DFT results

* amorphous gallium zinc oxide with an atomic Ga:Zn ratio of 5:1, O atom (bonded to 3 Ga; 3.77 Å from the defect) at interstitial H (charge -1; as H on metal; nearest metals Ga at 1.7 Å, Ga at 2.0 Å, Ga at 2.2 Å, Ga at 2.7 Å and Ga at 2.9 Å): HSE06 on r2SCAN geometries (remark: such values missed their lab check; a learned potential made the glass; usually not the lowest form at this charge) NQCC C_Q for ¹⁷O 5.48 MHz
* amorphous form of InGaZnO4, O atom (bonded to 2 In and 1 Zn at 1.91 to 2.06 Å), defect-free, quenched sample 1: r2SCAN with semicore states (remark: such values missed their lab check; a learned potential made the glass) NQCC C_Q for ¹⁷O 6.14 MHz
* amorphous In-Ga-Zn oxide (In:Ga:Zn = 2:1:1), O atom (bonded to 2 In, 1 Ga and 1 Zn at 1.85 to 2.17 Å), defect-free, quenched sample 1: r2SCAN with semicore states (remark: such values missed their lab check; a learned potential made the glass; the sign means little, as η is near 1) NQCC C_Q for ¹⁷O 2.13 MHz
* amorphous 5:1:3 indium-gallium-zinc oxide, O atom (bonded to 2 In and 1 Zn at 1.94 to 2.10 Å), defect-free, quenched sample 3: r2SCAN with semicore states (remark: such values missed their lab check; a learned potential made the glass) NQCC C_Q for ¹⁷O 5.34 MHz